First-principles data

Calculations on the reaction Ni(iPr-dad)* + O* → Ni(CH3CH(CH3)NCHCHNC(CH3)CH3)* + OH* on Ni(111) (iPr-dad: 1,4-diisopropyl-1,4-diazabutadiene) with harmonic transition-state theory on optB88-vdW//rev-vdW-DF2 (remark: the same calculation in rev-vdW-DF2 missed its lab check on barriers) yield a common logarithm of the rate constant of the forward reaction in s⁻¹ per site, at 200 °C and unit coverages of 3.8, a common logarithm of the rate constant of the forward reaction in s⁻¹ per site, at 300 °C and unit coverages of 5.4, a common logarithm of the rate constant of the forward reaction in s⁻¹ per site, at 400 °C and unit coverages of 6.6 and a common logarithm of the rate constant of the back reaction in s⁻¹ per site, at 300 °C and unit coverages of 6.2.